DFT results

[DFT-LDA] polar orthorhombic ZrO2 with Sn substituting for 6.25% of the cations, (001) thin film under +2% epitaxial strain, equal biaxial, one Zr30Sn2O64 SQS supercell, single-domain, Cartesian 1 along the longest lattice vector of the polar cell, 3 along +P with fluorite as the zero of polarization (remark: not checked against measurements): d33,eff of a clamped film along the film normal = -7.97 pm/V